Simulation summary

Task: estimate the ωB97M-V//ωB97X-D3(BJ) result for the Os⁺ + H⁻ ion-pair channel in gas-phase electron–OsH collisions (remark: not checked against measurements).
Answer: thermochemical onset at 0 K 10.36 eV

Task: estimate the PBE0-D3(BJ)//ωB97X-D3(BJ) result for the gas-phase dissociative electron attachment e⁻ + AlMe(NMe2) → Al(NMe2) + CH3⁻ (remark: not checked against measurements).
Answer: thermochemical onset at 0 K 1.82 eV

Task: estimate the PBE0-D3(BJ)//ωB97X-D3(BJ) result for the gas-phase dissociative ionization e⁻ + Si(NH2)(NMe2)2 → Si(NH2)(NMe2)⁺ + NMe2 + 2 e⁻ (remark: not checked against measurements).
Answer: thermochemical onset at 0 K 9.65 eV

Task: estimate the ωB97M-V//ωB97X-D3(BJ) result for the gas-phase ion-pair formation e⁻ + W(CO)4 → W(CO)3⁻ + CO⁺ + e⁻ (remark: not checked against measurements).
Answer: thermochemical onset at 0 K 14.35 eV

Q: What does B2GP-PLYP-D3(BJ)//ωB97X-D3(BJ) give for the gas-phase dissociative electron attachment e⁻ + CuCp(PH3) → CuCp⁻ + PH3 (remark: not checked against measurements; a structure keeps a stray imaginary mode)?
A: The thermochemical onset at 0 K is 1.16 eV.

Q: What does B2GP-PLYP-D3(BJ)//ωB97X-D3(BJ) give for the gas-phase dissociative ionization e⁻ + Al(tBu)3 → Al(tBu)2 + tBu⁺ + 2 e⁻ (remark: not checked against measurements)?
A: The thermochemical onset at 0 K is 9.50 eV.

Q: What does r2SCAN-D4//ωB97X-D3(BJ) give for the reaction AlH(SiH3)(g) + e⁻ → AlH⁺(g) + SiH3⁻(g) + e⁻ (remark: not checked against measurements)?
A: The thermochemical onset at 0 K is 8.47 eV.

Q: What does PBE0-D3(BJ)//ωB97X-D3(BJ) give for the gas-phase dissociative electron attachment e⁻ + SiCl3(NEt2) → SiCl3 + NEt2⁻ (remark: not checked against measurements)?
A: The thermochemical onset at 0 K is 3.36 eV.